{"formula": "Y2Al2GeSi", "sg": "Amm2", "case": "at 4 GPa", "xc": "optB88-vdW", "computed bandgap [eV]": 0.00}